formula	symmetry	case	theory	remark	result
tetragonal Al2Cu	I4/mcm, tetragonal	unsupported 0.75-nm-thick nanosheet with (101) faces, made, 12 atomic layers thick, terminated on each side by Al 0.34 Å above the next Cu plane before relaxation, ordered top-side N adsorption at 4.3×10¹⁴ atoms/cm²	PBEsol on rescaled r²SCAN geometries	this method missed its lab check on elements' work functions; partly reconstructed from the ideal cut	mean work function φ (upper and lower surfaces) 4.36 eV
bare monoclinic HfO2(001)	-	surface Hf atom (bonded to 4 O, and to O of the adsorbate; 0.8 Å below the adsorbate-free surface's top heavy atom) beside intact adsorbed CO, coverage 0.95 per nm²	HSE06 ΔSCF on r²SCAN+rVV10 geometries	its lab check passed, but had no case like this; the surface is metastable, as it has a lower form; its calibration, in a metal, may not carry over; a bond of the surface opens; less sure for a transition metal in a compound	Hf 4f7/2 BE (vs. E_vac of the adsorbate-free surface, one-point calibration to experiment) 22.21 eV
bare Al(111) surface	-	ordered monolayer of the thiol C11H24OS (R-SH → RS* + ½ H2, R = 11-hydroxyundecyl), packing density 4.84 molecules/nm², 1 per supercell	rev-vdW-DF2	this kind of calculation missed its lab check	monolayer thickness (top atom of the uncoated surface to top atom of the molecules, excluding H) 14.7 Å
cubic Pd	Fm-3m, cubic	I bound to a monovacancy, vacancies in thermal equilibrium, HI and H2 partial pressures of 1 bar each, neglecting compound formation	PBEsol on rescaled r²SCAN geometries	not checked against measurements; run without spin, though r2SCAN would give the crystal moments	log10 of the equilibrium concentration of dissolved I in atoms per host atom at 100 °C -8.7; log10 of the equilibrium concentration of dissolved I in atoms per host atom at 400 °C -6.9; log10 of the equilibrium concentration of dissolved I in atoms per host atom at 800 °C -6.0
clean α-Al2O3(0001)	-	surface Al atom (bonded to 3 O, and to F of the adsorbate; 0.3 Å above the adsorbate-free surface's top heavy atom; one of 3 alike) beside intact adsorbed TaF5, coverage 0.73 × 10¹⁴ cm⁻²	HSE06 ΔSCF on r²SCAN+rVV10 geometries	its lab check passed, but had no case like this	Al 2p3/2 core-level shift with respect to the substrate line 0.67 eV
Si(111), with one F on each top Si atom	-	Zr atom (in Cl3Zr; bonded to 3 Cl, and to 2 F of the surface) of reacted ZrCl4 (split into Cl3FZr (with F from the slab, on F) and Cl (on Si)), coverage 0.87 per nm²	r²SCAN+rVV10	an idealized termination; other products may be lower	shortest Zr-Cl bond distance 2.32 Å; d_max(Zr–Cl) 2.33 Å; length of the shortest bond from zirconium to surface fluorine 1.95 Å; maximum Zr–F bond distance to the substrate 2.54 Å; height relative to the topmost heavy atom of the surface before adsorption 1.9 Å
zircon-type O4SiZr	-	aluminum incorporated on the silicon sublattice, charge 0, spin 1/2, about Cs symmetry, nucleus: Al with 4 O at 1.70 to 1.82 Å, part of the defect, 1.82 Å from the atom with the most spin	HSE	a lower, rearranged state exists; the isotropic part lacks core polarization	smallest-magnitude principal value of the ²⁷Al hyperfine tensor -18.9 MHz; aluminum-27 A-tensor principal value ranked second by magnitude -22.8 MHz; largest-magnitude principal value of the ²⁷Al hyperfine tensor -23.6 MHz
hexagonal La2O3	P-3m1, trigonal	strontium-hafnium pair (Sr_La–Hf_La), charge +1, spin 1/2, about C1 symmetry, nucleus: La with 7 O at 2.33 to 2.75 Å, 2.66 Å from the atom with the most spin	HSE	a lower, rearranged state exists	integrated spin magnetization in the atom's Voronoi volume 0.008 electrons; s-orbital spin population in the atom's PAW sphere 0.001 electrons; integrated p spin density inside the atomic PAW sphere 0.007 electrons; d-orbital spin population in the atom's PAW sphere -0.001 electrons; f-orbital spin population in the atom's PAW sphere 0.002 electrons
clean (10-10)-oriented AlN surface	-	N atom (in C3H8N; bonded to 2 C, and to Al of the surface) of reacted Hf(NEtMe)4 (split into C9H24HfN3 (on Al and N) and C3H8N (on Al)), coverage 0.59 × 10¹⁴ cm⁻²	r²SCAN ΔSCF on r²SCAN+rVV10 geometries	not checked against measurements; other products may be lower	change in N 1s binding energy from its value for N bonded to 2 C and one Hf in tetrakis(ethylmethylamido)hafnium(IV) vapour -0.02 eV; initial-state term ΔE_init of the N 1s binding-energy shift from N with 2 C and one Hf as nearest neighbours in Hf(NEtMe)4 vapour 1.01 eV; ΔBE_final-state(N 1s) relative to N bonded to 2 C and Hf in TEMAHf(g) -1.03 eV
gallium zinc oxide (amorphous, 1 Ga per 2 Zn)	-	Zn atom (neighbours O at 1.95, 1.98 and 2.03 Å; H at 1.63 Å; nearest metal Zn at 3.07 Å; 1.63 Å from the defect) at an O vacancy holding one H (charge -1; as H on metal; the missing O was bonded to 1 Ga and 3 Zn; nearest metals Zn at 1.8 Å, Zn at 1.9 Å, Ga at 2.3 Å, Zn at 2.4 Å and Zn at 3.3 Å)	LAK ΔSCF on r²SCAN geometries	not checked against measurements; a learned potential made the glass; metals trap two of the electrons, and in HSE06 such forms are almost never as stable as charge +1; includes a lasting rearrangement of the glass; without the cell's charged background, about 0.2 eV higher per unit of positive charge	Zn 2p core-level shift (CLS) from the mean Zn binding energy in the pristine film -0.15 eV
Al4Sb3As	P-43m	Br on As's site, an ordered alloy	HSE	this charge state isn't settled	closest bromine–aluminum distance, charge state +2 2.84 Å; off-center displacement of Br (charge state +2) 0.03 Å; closest bromine–aluminum distance, charge state 0 2.54 Å; off-center displacement of Br (charge state 0) 1.09 Å
the gas-phase reaction MoO2(acac)2 + cyclo[NHSiH2NHSiH2] → MoO(cyclo[NSiH2NHSiH2])(acac)2(OH)	-	second reactant: a molecular model of a silazane ring of two Si; surface modeled: silicon nitride; acac: acetylacetonate	ωB97M-V//ωB97X-D3(BJ) (ωB97X-V for some structures)	not checked against measurements; a structure keeps a stray imaginary mode	ΔH_rxn at 298 K 21.1 kJ mol⁻¹; reaction free energy ΔG at 100 °C and 1 bar 88.1 kJ mol⁻¹; reaction free energy ΔG at 200 °C and 1 bar 107.0 kJ mol⁻¹; reaction free energy ΔG at 300 °C and 1 bar 125.8 kJ mol⁻¹; reaction free energy ΔG at 400 °C and 1 bar 144.7 kJ mol⁻¹
one excess Ag atom in hydrogenated a-SiN at 20 at.% H	-	lowest-energy site per supercell, averaged over supercells	PBEsol on r²SCAN geometries	not checked against measurements; the glass is a bond-switching model; the guest binds to a flaw of the glass in some cells	(+/-) charge transition level above the VBM 2.00 eV
elementary step N2H4* + F* ⟶ NH2NH* + HF* on F-precovered Mo(321) at 10.8 F per nm²	-	surface cell area 1.11 nm²	RPBE//rev-vdW-DF2	not checked against measurements; the layer rearranges into a higher form than its reference, and a lower one may exist	Δ_rE for separately adsorbed species 0.23 eV
amorphous Ga2O3	-	Ga atom (bonded to 5 O; 2.40 Å from the defect) at interstitial H (charge -1; as a hydroxyl; nearest metals Ga at 2.4 Å, Ga at 2.6 Å, Ga at 2.8 Å, Ga at 2.8 Å and Ga at 2.9 Å)	r²SCAN	not checked against measurements; a learned potential made the glass; metals trap two of the electrons; without the cell's charged background, about 0.2 eV higher per unit of positive charge; with the core hole its sign may differ	initial-state ΔBE(Ga 1s) vs. the Ga mean in the defect-free film 0.19 eV; initial-state ΔBE(Ga 1s) vs. the same atom without the defect 0.07 eV
Si(110) slab with the remaining surface sites capped by H atoms	-	reaction BH2* + H* → BH* + H2(g) (elimination from an adsorbed fragment; the group's H leaves with the other site's H) at two bonded surface atoms (Ge-BH2 and Ge-H), 1.25 nm² supercell	HSE06-D3(BJ)//r²SCAN+rVV10	not checked against measurements	ΔE_rxn (to separated products) 1.71 eV